ωB97M-V//ωB97X-D3(BJ) gives gaseous TeI⁺ (triplet, cation of: tellurium monoiodide) (remark: the singlet is spin-contaminated, so the true gap is probably about twice this) a ΔE(triplet → singlet) excluding zero-point energy of 0.25 eV.